DFT results

Task: estimate the HSE result for a tellurium–gold defect pair (Te_Si–Au_Si) in diamond cubic elemental silicon [Fd3̄m, no. 227] (charge +1, spin 1, about C3v symmetry, nucleus: Si with 4 Si at 2.35 to 2.36 Å, 7.71 Å from the atom with the most spin, mean of 6 alike) (remark: the ground state is unsure; the isotropic part lacks core polarization).
Answer: Fermi-contact hyperfine coupling a for silicon-29 -3.41 MHz and b(²⁹Si) (A∥ = a + 2b) -1.03 MHz

Q: What does r2SCAN on HSE06 geometries give for vanadium on the silicon site paired with phosphorus on the silicon site in 4H-carborundum [P6₃mc, no. 186] (4H polytype, charge +1, spin 1/2, on the quasi-cubic site of Si and the quasi-cubic site of Si, about C1 symmetry, nucleus: Si with 4 C at 1.87 to 1.89 Å, 3.1 Å from the atom with the most spin) (remark: the isotropic part lacks core polarization)?
A: The Fermi-contact hyperfine coupling a for silicon-29 is -30.8 MHz and the b(²⁹Si) (A∥ = a + 2b) is -2.10 MHz.

Task: estimate the PBEsol on HSE06 geometries result for osmium on the silicon site in β-trisilicon tetranitride (charge +2, spin 1, about Cs symmetry, nucleus: Si with 4 N at 1.70 to 1.78 Å, 2.96 Å from the atom with the most spin) (remark: the ground state is unsure; the isotropic part lacks core polarization).
Answer: Fermi-contact hyperfine coupling a for silicon-29 -15.4 MHz and b(²⁹Si) (A∥ = a + 2b) -1.39 MHz

Task: estimate the r2SCAN on HSE06 geometries result for a vacancy–titanium defect pair (V_Hf–Ti_Hf) in zircon-type hafnium(IV) silicate (charge -1, spin 1/2, about C1 symmetry, nucleus: Si with 4 O at 1.58 to 1.66 Å, 3.21 Å from the atom with the most spin) (remark: this charge is never the stable one; the isotropic part lacks core polarization).
Answer: Fermi-contact hyperfine coupling a for silicon-29 2.87 MHz and b(²⁹Si) (A∥ = a + 2b) -0.33 MHz

Task: estimate the PBEsol on HSE06 geometries result for a hafnium–aluminum defect pair (Hf_Si–Al_Si) in alpha-quartz silicon(IV) oxide (charge 0, spin 1/2, about C1 symmetry, nucleus: Si with 4 O at 1.60 to 1.62 Å, 3.48 Å from the atom with the most spin) (remark: HSE06, which gave the structure, may spread the hole too far; the isotropic part lacks core polarization).
Answer: Fermi-contact hyperfine coupling a for silicon-29 14.2 MHz and b(²⁹Si) (A∥ = a + 2b) -0.78 MHz